Computed values

WC run on PdBa2Ge (11-20) (#160), 9.0 Å slab (remark: doubtful: it includes the strain energy of another functional's geometry) finished: surface energy γ = 0.69 J m⁻²
r2SCAN run on Mg2Ba3 (#123) finished: density of states within about 0.2 eV of the Fermi energy = 0.987 states/eV per atom
PBEsol run on Ti6N (#162), neutral Ti interstitial, 28-atom simulation cell finished: density of states within about 0.4 eV of the Fermi energy = 0.972 states/eV per atom
HSE06 run on CdZn2SSe2 (Cm) finished: mean atomic volume = 23.8 Å3/atom
optB86b-vdW run on NbInO4 (#13), Lu on the Nb site, doped with 25% lutetium finished: calculated widest gap in the density of states around E_F = 2.988 eV, calculated ε(lowest unoccupied) − ε(highest occupied) = 0.028 eV
r2SCAN run on TiSi3C4 (#156), Ta on the Ti site (site 2 of 2), doped with 12.5% tantalum finished: net spin magnetic moment per cell = 1 μ_B, maximum local spin moment = 0.112 μ_B
PBEsol run on Zr3GeO (Cmcm) finished: density of states within about 0.2 eV of the Fermi energy = 0.408 states/eV per atom, Voigt–Reuss–Hill shear modulus = 81.72 GPa, aggregate Young's modulus Y (VRH) = 210.2 GPa, Poisson's ratio ν_H in the Hill approximation = 0.286, polycrystalline longitudinal sound velocity = 6.087 km s⁻¹, v_t (polycrystal) = 3.331 km s⁻¹
PET-MAD-S 1.6 (machine-learned potential) run on TiZr2Mg2 (#139) finished: ΔH_f = 0.02 eV per atom